Relaxed structures from a DFT study of interstitial Ta at the perfect 60° dislocation in Si (Fd-3m)

They can include metastable forms and reference structures, such as a clean host or a free molecule. Learned potentials proposed many of the starting structures, and made any amorphous part.

The defect in the dipole's cell (Si576Ta, charge +2, net moment 1.6 μB), relaxed in r2SCAN:
577
Lattice="18.2425 -18.9558 -1.0481 21.6862 18.9558 0.6063 0 0 15.3992" pbc="T T T"
Si 23.811 -0.364 -0.201
Si 25.954 0.456 -0.192
Si 17.618 -2.759 -0.062
Si 19.821 -16.201 0.008
Si 22.106 -15.404 0.021
Si 15.469 -3.598 0.004
Si 22.052 -3.573 -0.034
Si 24.21 -2.69 -0.009
Si 15.482 -15.43 0.062
Si 15.635 -13.08 0.133
Si 22.269 -13.035 0.071
Si 17.841 -12.251 0.087
Si 24.545 -12.278 0.112
Si 17.886 -9.892 0.106
Si 24.573 -9.88 0.108
Si 20.097 -9.088 0.081
Si 13.496 -6.834 0.143
Si 26.816 -6.767 0.131
Si 20.034 -6.725 0.052
Si 15.638 -5.95 0.084
Si 22.243 -5.927 0.055
Ta 26.734 -4.226 0.068
Si 11.298 -3.176 0.141
Si 29.17 -3.183 0.136
Si 13.538 -9.152 0.172
Si 26.857 -9.165 0.166
Si 29.112 -5.731 0.191
Si 11.338 -9.883 0.341
Si 10.892 -0.928 0.33
Si 31.632 -2.625 0.361
Si 32.244 -0.304 0.444
Si 9.128 -6.141 0.479
Si 38.797 -0.425 0.51
Si 34.518 0.406 0.513
Si 6.913 -6.784 0.604
Si 9.144 -3.856 0.59
Si 34.95 2.739 0.725
Si 4.995 -2.745 0.756
Si 30.79 3.839 0.89
Si 33.022 6.767 0.876
Si 5.436 -0.409 0.968
Si 7.71 0.311 1.037
Si 1.146 0.412 0.972
Si 30.807 6.125 1
Si 29.04 0.908 1.146
Si 8.4 2.62 1.133
Si 28.597 9.867 1.139
Si 28.635 3.158 1.335
Si 10.842 3.287 1.341
Si 10.845 5.74 1.296
Si 26.437 6.818 1.336
Si 13.091 9.06 1.316
Si 26.397 9.136 1.308
Si 24.304 13.068 1.348
Si 17.676 5.912 1.433
Si 24.293 5.939 1.395
Si 13.095 6.634 1.36
Si 19.887 6.71 1.431
Si 19.837 9.073 1.401
Si 15.347 9.859 1.374
Si 22.048 9.878 1.375
Si 22.098 12.238 1.395
Si 15.394 12.252 1.373
Si 17.668 13.019 1.412
Si 24.463 15.42 1.42
Si 15.62 2.726 1.495
Si 22.302 2.757 1.538
Si 17.828 3.547 1.515
Si 24.455 3.587 1.474
Si 17.84 15.386 1.462
Si 20.124 16.188 1.474
Si 13.973 -0.456 1.673
Si 20.53 -0.409 1.724
Si 16.112 0.39 1.663
Si 22.704 0.415 1.725
Si 27.165 -0.281 1.757
Si 18.756 -15.399 1.944
Si 18.735 -3.568 1.884
Si 14.372 -2.805 1.924
Si 20.916 -2.757 1.873
Si 16.52 -16.237 1.967
Si 18.928 -13.038 2.002
Si 21.168 -12.238 1.997
Si 21.217 -9.869 2.007
Si 16.792 -9.099 2.036
Si 23.456 -9.077 2.029
Si 16.731 -6.746 2.011
Si 23.41 -6.694 1.985
Si 18.914 -5.928 1.969
Si 12.36 -3.907 2.046
Si 25.444 -3.45 2.001
Si 27.841 -2.568 2.027
Si 14.573 -12.264 2.065
Si 14.608 -9.927 2.095
Si 27.99 -9.938 2.133
Si 30.224 -6.616 2.146
Si 12.434 -6.189 2.12
Si 25.66 -5.929 2.065
Si 32.523 -5.887 2.245
Si 10.236 -9.163 2.303
Si 32.671 -3.506 2.305
Si 31.164 0.705 2.267
Si 10.229 -6.863 2.366
Si 35.009 -2.762 2.351
Si 35.505 -0.429 2.437
Si 8.128 -2.949 2.547
Si 37.774 0.381 2.453
Si 5.866 -5.963 2.551
Si 5.942 -3.637 2.651
Si 33.951 3.612 2.667
Si 10.846 -0.895 2.774
Si 31.746 2.932 2.759
Si 34.052 5.942 2.774
Si 2.191 -0.397 2.897
Si 4.478 0.405 2.936
Si 8.569 -0.667 2.958
Si 4.952 2.743 2.994
Si 29.715 6.828 2.974
Si 29.697 9.13 3.036
Si 7.298 3.463 3.06
Si 7.419 5.854 3.095
Si 27.549 6.048 3.242
Si 9.711 6.584 3.201
Si 11.97 9.903 3.222
Si 25.309 9.936 3.225
Si 12.149 2.624 3.322
Si 14.286 5.877 3.307
Si 16.521 6.69 3.345
Si 23.189 6.729 3.319
Si 16.484 9.07 3.309
Si 23.136 9.083 3.294
Si 18.722 9.858 3.325
Si 18.776 12.227 3.335
Si 25.346 12.262 3.26
Si 21.016 13.029 3.329
Si 25.554 2.804 3.418
Si 14.394 3.494 3.384
Si 21.172 3.561 3.446
Si 27.646 3.722 3.368
Si 21.005 5.919 3.363
Si 21.196 15.389 3.389
Si 23.438 16.22 3.371
Si 12.69 0.306 3.502
Si 18.989 2.749 3.462
Si 17.217 -0.421 3.63
Si 19.381 0.402 3.622
Si 23.918 -0.365 3.672
Si 26.09 0.499 3.69
Si 22.086 -3.559 3.813
Si 17.624 -2.765 3.799
Si 19.821 -16.197 3.859
Si 15.464 -15.433 3.898
Si 22.103 -15.396 3.87
Si 22.271 -13.03 3.92
Si 17.839 -12.253 3.934
Si 20.099 -9.086 3.93
Si 20.044 -6.72 3.897
Si 15.637 -5.957 3.941
Si 22.259 -5.924 3.903
Si 15.478 -3.602 3.852
Si 11.22 -2.995 3.854
Si 24.292 -2.714 3.907
Si 15.628 -13.078 3.971
Si 24.545 -12.268 3.96
Si 17.886 -9.892 3.954
Si 24.594 -9.876 3.96
Si 26.854 -9.092 4.029
Si 13.509 -6.874 4.049
Si 26.866 -6.672 3.988
Si 29.101 -5.771 4.047
Si 29.108 -3.332 3.986
Si 13.542 -9.184 4.052
Si 11.336 -9.906 4.197
Si 31.524 -2.642 4.197
Si 32.064 -0.305 4.207
Si 9.137 -6.095 4.317
Si 34.407 0.409 4.324
Si 6.923 -6.757 4.446
Si 9.136 -3.797 4.415
Si 38.809 -0.43 4.366
Si 5.019 -2.746 4.622
Si 34.921 2.734 4.559
Si 33.013 6.742 4.734
Si 1.135 0.418 4.816
Si 30.799 3.783 4.766
Si 5.537 -0.421 4.858
Si 30.799 6.081 4.862
Si 7.879 0.29 4.975
Si 8.433 2.626 4.994
Si 28.6 9.891 4.983
Si 26.425 6.858 5.13
Si 26.394 9.169 5.128
Si 10.857 3.294 5.201
Si 10.851 5.742 5.155
Si 24.295 5.946 5.24
Si 13.099 6.635 5.212
Si 13.093 9.06 5.169
Si 15.348 9.857 5.227
Si 22.048 9.878 5.226
Si 15.396 12.248 5.226
Si 22.1 12.239 5.246
Si 24.31 13.065 5.209
Si 15.608 2.726 5.343
Si 28.715 2.982 5.324
Si 24.448 3.592 5.331
Si 17.672 5.908 5.284
Si 19.885 6.708 5.283
Si 19.836 9.073 5.252
Si 17.67 13.014 5.261
Si 17.849 15.379 5.317
Si 24.478 15.419 5.283
Si 20.128 16.184 5.324
Si 22.3 2.759 5.384
Si 17.824 3.541 5.365
Si 13.841 -0.501 5.496
Si 16.007 0.378 5.497
Si 22.709 0.415 5.55
Si 20.546 -0.411 5.556
Si 18.754 -3.572 5.733
Si 20.937 -2.758 5.724
Si 27.25 -0.32 5.677
Si 16.504 -16.234 5.81
Si 18.748 -15.404 5.793
Si 21.164 -12.243 5.848
Si 23.417 -6.71 5.838
Si 18.927 -5.93 5.819
Si 12.286 -3.739 5.81
Si 25.564 -3.524 5.814
Si 14.373 -2.809 5.762
Si 18.923 -13.043 5.852
Si 14.592 -12.276 5.921
Si 21.215 -9.874 5.856
Si 16.799 -9.096 5.886
Si 23.455 -9.089 5.875
Si 16.743 -6.742 5.861
Si 12.385 -6.063 5.936
Si 25.655 -5.905 5.879
Si 27.802 -2.637 5.855
Si 14.627 -9.95 5.954
Si 27.983 -9.93 5.968
Si 30.24 -6.621 5.994
Si 10.239 -9.145 6.143
Si 32.527 -5.874 6.092
Si 32.654 -3.484 6.127
Si 10.219 -6.843 6.206
Si 34.997 -2.757 6.19
Si 35.465 -0.419 6.246
Si 31.371 0.653 6.222
Si 37.752 0.384 6.284
Si 5.883 -5.958 6.407
Si 8.188 -2.948 6.421
Si 29.094 0.883 6.404
Si 5.985 -3.628 6.515
Si 33.997 3.623 6.53
Si 31.811 2.935 6.632
Si 34.071 5.949 6.629
Si 2.171 -0.393 6.729
Si 4.439 0.417 6.746
Si 4.952 2.748 6.836
Si 29.707 6.849 6.813
Si 8.769 -0.724 6.916
Si 7.298 3.479 6.9
Si 7.42 5.865 6.939
Si 29.7 9.148 6.876
Si 9.711 6.597 7.05
Si 27.574 3.894 7.132
Si 27.501 6.175 7.058
Si 23.141 9.087 7.145
Si 11.968 9.901 7.075
Si 25.326 9.912 7.085
Si 25.363 12.248 7.115
Si 12.151 2.592 7.181
Si 14.39 3.484 7.237
Si 14.283 5.869 7.159
Si 21.012 5.918 7.212
Si 16.516 6.685 7.196
Si 23.197 6.734 7.168
Si 16.482 9.065 7.16
Si 18.719 9.856 7.175
Si 18.773 12.224 7.185
Si 21.011 13.026 7.179
Si 21.191 15.386 7.239
Si 23.425 16.225 7.214
Si 18.992 2.749 7.31
Si 25.561 2.794 7.254
Si 21.176 3.558 7.297
Si 17.216 -0.417 7.444
Si 12.752 0.28 7.425
Si 23.825 -0.4 7.512
Si 19.393 0.402 7.451
Si 25.964 0.444 7.505
Si 17.623 -2.759 7.637
Si 19.821 -16.201 7.708
Si 22.107 -15.403 7.721
Si 20.047 -6.724 7.749
Si 22.26 -5.928 7.749
Si 15.472 -3.597 7.704
Si 22.107 -3.563 7.666
Si 24.316 -2.738 7.685
Si 15.479 -15.433 7.762
Si 15.635 -13.082 7.833
Si 22.273 -13.034 7.77
Si 17.841 -12.252 7.786
Si 24.547 -12.273 7.812
Si 17.888 -9.892 7.805
Si 24.596 -9.878 7.809
Si 20.1 -9.087 7.78
Si 13.496 -6.833 7.843
Si 26.853 -6.659 7.824
Si 15.638 -5.95 7.783
Si 29.112 -3.305 7.841
Si 11.295 -3.176 7.84
Si 13.538 -9.151 7.872
Si 26.854 -9.083 7.868
Si 29.102 -5.759 7.889
Si 11.339 -9.882 8.041
Si 31.552 -2.635 8.049
Si 10.891 -0.928 8.029
Si 32.233 -0.325 8.143
Si 9.127 -6.14 8.179
Si 38.797 -0.425 8.21
Si 34.506 0.397 8.213
Si 6.913 -6.784 8.304
Si 9.142 -3.856 8.29
Si 34.946 2.732 8.425
Si 4.995 -2.745 8.456
Si 30.792 3.842 8.591
Si 33.023 6.769 8.576
Si 5.436 -0.409 8.668
Si 7.71 0.312 8.737
Si 1.146 0.412 8.671
Si 30.808 6.127 8.7
Si 29.048 0.916 8.849
Si 8.4 2.62 8.833
Si 28.597 9.867 8.838
Si 28.637 3.163 9.037
Si 10.842 3.287 9.042
Si 10.844 5.738 8.998
Si 26.436 6.82 9.035
Si 13.092 9.056 9.017
Si 26.397 9.138 9.007
Si 24.304 13.068 9.047
Si 17.676 5.912 9.132
Si 24.293 5.94 9.093
Si 13.095 6.631 9.061
Si 19.886 6.712 9.128
Si 19.837 9.074 9.099
Si 15.347 9.858 9.074
Si 22.048 9.879 9.075
Si 22.097 12.238 9.094
Si 15.397 12.252 9.072
Si 17.67 13.019 9.111
Si 24.464 15.42 9.12
Si 15.619 2.726 9.194
Si 22.306 2.754 9.236
Si 17.828 3.547 9.213
Si 24.457 3.588 9.169
Si 17.842 15.387 9.16
Si 20.125 16.188 9.173
Si 13.973 -0.456 9.372
Si 20.533 -0.41 9.424
Si 16.111 0.39 9.361
Si 22.707 0.411 9.42
Si 27.187 -0.291 9.454
Si 18.755 -15.4 9.643
Si 18.75 -3.568 9.579
Si 25.569 -3.507 9.629
Si 14.371 -2.806 9.621
Si 20.936 -2.757 9.564
Si 16.519 -16.238 9.667
Si 18.928 -13.04 9.701
Si 21.167 -12.239 9.695
Si 21.218 -9.871 9.705
Si 16.793 -9.099 9.734
Si 23.456 -9.083 9.721
Si 16.733 -6.745 9.709
Si 23.42 -6.703 9.686
Si 18.918 -5.929 9.663
Si 25.657 -5.891 9.721
Si 12.359 -3.907 9.745
Si 27.801 -2.602 9.703
Si 14.574 -12.263 9.764
Si 14.609 -9.926 9.794
Si 27.98 -9.927 9.809
Si 30.237 -6.623 9.836
Si 12.434 -6.189 9.819
Si 32.526 -5.883 9.943
Si 10.235 -9.163 10.003
Si 32.656 -3.499 9.976
Si 34.999 -2.763 10.043
Si 31.17 0.71 9.963
Si 10.228 -6.863 10.066
Si 35.503 -0.431 10.134
Si 8.127 -2.948 10.248
Si 37.771 0.38 10.152
Si 5.866 -5.963 10.251
Si 5.941 -3.637 10.352
Si 33.953 3.614 10.365
Si 10.846 -0.895 10.474
Si 31.749 2.935 10.458
Si 34.054 5.943 10.473
Si 2.192 -0.397 10.597
Si 4.479 0.406 10.635
Si 8.569 -0.667 10.658
Si 4.953 2.743 10.694
Si 29.715 6.828 10.674
Si 29.697 9.13 10.736
Si 7.299 3.465 10.76
Si 7.421 5.856 10.793
Si 27.548 6.051 10.942
Si 9.71 6.594 10.897
Si 11.966 9.9 10.921
Si 25.308 9.936 10.925
Si 12.149 2.623 11.021
Si 14.286 5.876 11.006
Si 16.521 6.69 11.044
Si 23.189 6.73 11.017
Si 16.485 9.069 11.008
Si 23.136 9.084 10.994
Si 18.722 9.859 11.024
Si 18.776 12.227 11.034
Si 25.345 12.262 10.96
Si 21.016 13.029 11.03
Si 25.552 2.806 11.113
Si 14.395 3.494 11.084
Si 21.17 3.565 11.139
Si 27.644 3.727 11.067
Si 21.004 5.922 11.059
Si 21.197 15.389 11.088
Si 23.439 16.221 11.071
Si 12.69 0.306 11.201
Si 18.989 2.75 11.16
Si 17.216 -0.421 11.328
Si 19.38 0.402 11.32
Si 23.917 -0.363 11.372
Si 26.087 0.501 11.372
Si 15.479 -3.603 11.547
Si 22.09 -3.559 11.518
Si 17.625 -2.765 11.489
Si 24.301 -2.719 11.478
Si 19.821 -16.197 11.558
Si 15.464 -15.433 11.598
Si 22.104 -15.395 11.569
Si 22.271 -13.029 11.619
Si 17.839 -12.253 11.633
Si 20.098 -9.086 11.627
Si 20.04 -6.721 11.594
Si 15.637 -5.957 11.638
Si 22.253 -5.924 11.59
Si 11.219 -2.995 11.553
Si 15.628 -13.078 11.671
Si 24.545 -12.267 11.657
Si 17.885 -9.892 11.653
Si 24.592 -9.873 11.654
Si 26.85 -9.08 11.709
Si 13.509 -6.874 11.747
Si 26.858 -6.653 11.663
Si 29.099 -5.76 11.73
Si 29.114 -3.318 11.681
Si 13.541 -9.184 11.751
Si 11.335 -9.907 11.896
Si 31.527 -2.64 11.879
Si 32.063 -0.303 11.903
Si 9.137 -6.095 12.017
Si 34.406 0.409 12.022
Si 6.923 -6.757 12.146
Si 9.136 -3.797 12.114
Si 38.809 -0.43 12.064
Si 5.019 -2.746 12.322
Si 34.921 2.734 12.258
Si 33.012 6.74 12.433
Si 1.135 0.418 12.515
Si 30.797 3.78 12.465
Si 5.537 -0.421 12.558
Si 30.797 6.079 12.562
Si 7.88 0.291 12.675
Si 8.433 2.626 12.693
Si 28.6 9.891 12.683
Si 10.851 5.742 12.846
Si 26.424 6.86 12.83
Si 26.394 9.17 12.828
Si 10.857 3.294 12.899
Si 24.294 5.948 12.938
Si 13.099 6.636 12.912
Si 13.092 9.062 12.865
Si 15.348 9.857 12.924
Si 22.049 9.878 12.926
Si 15.395 12.248 12.923
Si 22.099 12.239 12.947
Si 24.31 13.065 12.909
Si 15.609 2.726 13.042
Si 28.71 2.979 13.02
Si 24.444 3.595 13.026
Si 17.672 5.909 12.983
Si 19.885 6.708 12.982
Si 19.837 9.073 12.951
Si 17.669 13.014 12.963
Si 17.846 15.38 13.008
Si 24.478 15.419 12.983
Si 20.126 16.184 13.021
Si 22.293 2.768 13.076
Si 17.824 3.541 13.064
Si 13.841 -0.502 13.195
Si 16.007 0.378 13.197
Si 22.701 0.429 13.238
Si 20.543 -0.408 13.256
Si 18.742 -3.571 13.428
Si 20.922 -2.757 13.416
Si 27.216 -0.311 13.37
Si 16.505 -16.233 13.509
Si 18.748 -15.403 13.492
Si 21.164 -12.242 13.546
Si 23.385 -6.702 13.54
Si 18.923 -5.929 13.515
Si 12.287 -3.739 13.508
Si 25.429 -3.468 13.463
Si 14.374 -2.81 13.459
Si 18.923 -13.042 13.551
Si 14.59 -12.278 13.62
Si 21.21 -9.873 13.555
Si 27.992 -9.931 13.638
Si 16.798 -9.097 13.585
Si 23.45 -9.084 13.567
Si 16.74 -6.743 13.56
Si 12.385 -6.063 13.635
Si 25.628 -5.936 13.552
Si 27.864 -2.596 13.563
Si 14.626 -9.952 13.654
Si 30.225 -6.605 13.683
Si 10.239 -9.145 13.843
Si 32.522 -5.877 13.791
Si 32.661 -3.489 13.807
Si 10.22 -6.843 13.905
Si 35.003 -2.756 13.886
Si 35.466 -0.417 13.944
Si 31.362 0.648 13.918
Si 37.754 0.385 13.983
Si 5.883 -5.958 14.106
Si 8.189 -2.948 14.121
Si 29.08 0.873 14.098
Si 5.986 -3.628 14.215
Si 33.994 3.62 14.229
Si 31.806 2.931 14.331
Si 34.069 5.946 14.329
Si 2.171 -0.393 14.428
Si 4.439 0.417 14.445
Si 4.951 2.749 14.535
Si 29.706 6.847 14.513
Si 8.77 -0.724 14.615
Si 7.298 3.479 14.6
Si 7.418 5.866 14.636
Si 29.7 9.147 14.576
Si 9.711 6.592 14.743
Si 27.573 3.892 14.83
Si 27.5 6.175 14.758
Si 23.141 9.086 14.845
Si 11.97 9.91 14.773
Si 25.326 9.912 14.785
Si 25.364 12.249 14.815
Si 12.151 2.593 14.88
Si 14.391 3.484 14.937
Si 14.283 5.869 14.858
Si 21.012 5.919 14.912
Si 16.517 6.686 14.895
Si 23.197 6.733 14.868
Si 16.482 9.065 14.858
Si 18.719 9.856 14.875
Si 18.773 12.223 14.885
Si 21.011 13.026 14.879
Si 21.188 15.386 14.937
Si 23.423 16.225 14.914
Si 18.991 2.751 15.01
Si 25.554 2.801 14.952
Si 21.175 3.56 14.996
Si 17.214 -0.417 15.144
Si 12.752 0.28 15.124
Si 19.39 0.404 15.151
